First-principles data

## the gas-phase reaction SnH3(tBu) → SnH4 + Me2C=CH2
PBE0-D3(BJ) results
remark: not checked against measurements
activation enthalpy at 298 K (one step): 328.6 kJ/mol
activation entropy at 298 K and 1 bar (one step): 3 J/(mol K)

## pristine iridium (111) substrate, C atom (bonded to N and 2 C, and to Ir of the surface; one of 2 alike) of intact adsorbed benzotriazole, adsorbed at a surface density of 0.98 × 10¹⁴ per cm²
PBEsol ΔSCF on r2SCAN+rVV10 geometries results
remark: its lab check passed, but had no case like this
core-level C 1s binding energy (from the Fermi level, calibrated to one measured line): 285.44 eV

## InGaZnO4 with an amorphous structure, O atom (bonded to 1 Ga and 3 Zn; 2.74 Å from the defect) at an O vacancy holding one H (charge +1; as H on metal; the missing O was bonded to 2 In and 2 Zn; nearest metals Zn at 1.9 Å, In at 2.0 Å, In at 2.4 Å, Zn at 2.5 Å and Zn at 3.8 Å)
HSE06 on r2SCAN geometries results
remark: such values missed their lab check; a learned potential made the glass; the sign means little, as η is near 1
quadrupole coupling C_Q of ¹⁷O: 3.78 MHz

## the aqueous equilibrium [Ce(H2O)9]⁴⁺ + H2PO4⁻ ⇌ [Ce(H2PO4)(H2O)8]³⁺ + H2O, ligand, in any protonation state: phosphate
ωB97M-V/SMD//B3LYP-D4 with 12 explicit outer waters results
remark: this method missed its lab check; the method's mean absolute error on like measurements is 1.8 log units
log10 of the binding constant at 25 °C: 0.9
standard Gibbs energy of reaction at 25 °C: -5.4 kJ/mol

## cleavage of hydrogen from surface-bound COH, with CO and H both staying adsorbed, on C54-TiSi2(111) terminated by silicon
rev-vdW-DF2 results
remark: this method missed its lab check
activation barrier from the adsorbed reactant: 0.56 eV

## amorphous multicomponent oxide with In, Ga and Zn cations in a mole ratio of 2:1:1, O atom (bonded to 1 In, 1 Ga and 2 Zn at 1.91 to 2.13 Å), non-defective cell, melt-quench realization 5
r2SCAN with semicore states results
remark: such values missed their lab check; a learned potential made the glass; the sign means little, as η is near 1
quadrupole coupling C_Q of ¹⁷O: 2.58 MHz

## single Ir atom on freestanding 1H-WS2 monolayer with an S divacancy formed by removing the top and bottom S atoms of one column, adsorbed state, relaxed
r2SCAN+rVV10 results
remark: this method missed its lab check
distance from the sheet's mid-plane: 1.87 Å

## bare W(110), reaction SiH3* → SiH2* + H* (further dissociation; following SiH4 → SiH3* + H*; the grafted Si is bonded to three W of the surface), 1.13 nm² cell
r2SCAN+rVV10 results
remark: not checked against measurements
reaction energy: -0.43 eV

## surface reaction CHCH2CH2C_ads → CCH2CH2C_ads + H_ads on single-crystal Ru(0001)
harmonic transition-state theory on RPBE//rev-vdW-DF2 results
log10 of the forward rate constant in s⁻¹ (200 °C): 12.5
log10 of the forward rate constant in s⁻¹ (300 °C): 12.7
log10 of the forward rate constant in s⁻¹ (400 °C): 12.7
log10 of the backward rate constant in s⁻¹ (300 °C, per site at unit coverages): 8.2

## gas-phase reaction Ga(NEtMe)3 + NH3 → Ga(NH2)(NEtMe)2 + HNEtMe
CCSD(T)//PBE0-D3(BJ) results
remark: not checked against measurements; the saddle lies below the separated products; the reactants first form a complex; the barrier from the reactants' complex may be much higher
activation enthalpy at 298 K (one step, from separated reactants): -6.5 kJ/mol

## Si-N bond breaking by acid hydrolysis (H3O⁺, aqueous) in the Si(NH2)3-NHCH3 cluster model of SiCN, 3 added explicit waters, c(etchant) = 1 mol/L, along the associative path
ωB97M-V/C-PCM//B3LYP-D4 results
remark: this method missed its lab check
Gibbs energy of the reactant complex relative to the separated reactants (25 °C): -35.1 kJ/mol
Gibbs energy of the first transition state relative to the separated reactants (Si-O forms, 25 °C): -13.3 kJ/mol
Gibbs energy of the first intermediate relative to the separated reactants (adduct, 25 °C): -22.2 kJ/mol
Gibbs energy of the second transition state relative to the separated reactants (3 H transfers, 25 °C): -9.1 kJ/mol
Gibbs energy of the second intermediate relative to the separated reactants (adduct, 25 °C): -99.6 kJ/mol
Gibbs energy of the third transition state relative to the separated reactants (Si-N breaks, 25 °C): -60.9 kJ/mol

## clean 2×1 surface of pseudomorphic Si0.75Ge0.25(001) with the Si in-plane lattice parameter (in-plane strain −1.0%), reaction BH3(g) → BH2* + H* (dissociative adsorption; BH2 goes to the Ge atom and H to the Si atom) at the two atoms of one dimer (bare Si and bare Ge), surface cell area 2.36 nm²
rev-vdW-DF2//r2SCAN+rVV10 results
remark: not checked against measurements; one random arrangement of the alloy
adsorption energy before reaction (negative if bound): -1.58 eV